First-principles data

When Ba2CrO6Pa in #127 is calculated with r²SCAN, the net spin moment is 0.0 μB per atom.
When B4Co2GdNi2 in #105 is calculated with r²SCAN, the net spin moment is 0.0 μB per atom.
When Fe2VSn in I4/mmm is calculated with GGA-PBE, the net spin moment is 0.0 μB per atom.
When CsHfO3Tl in #11 is calculated with HSE, the net spin moment is 0.0 μB per atom.